DFT results

crystal & space group & case & experiment & theory & result \\
\hline
tetragonal TiGeO$_{4}$ & I4$_{1}$/a, #88 & (001) surface, film thickness 5.1 Å & - & HSE06 & CBM depth below vacuum 4.14 eV \\
tetragonal Th$_{2}$O$_{2}$SeS & P4mm, #99 & - & - & PBEsol & calculated electronic band gap 0.74 eV \\
Pb2SSe & R-3m & (11-20) surface, 6.4 Å film & - & PBEsol & mean nearest-neighbour distance 2.893 angstrom; separation of the film's two opposite outermost atomic planes 4.201 angstrom; shortest interatomic contact 2.857 angstrom \\
hexagonal germanium & P6$_{3}$/mmc, #194 & (0001) surface, film thickness 17.4 Å & Ge (Fd-3m): surface energy = 1.06 J/m² ({111} implied) & PET-OMAD-S (machine-learned potential) & surface energy σ 0.38 J m⁻² \\